Computed values

GGA-PBEsol gives Si2As2O (Cmc2_1) a transverse speed of sound in a polycrystal of 2.828 km/s and an elastic Debye temperature of 341.9 K.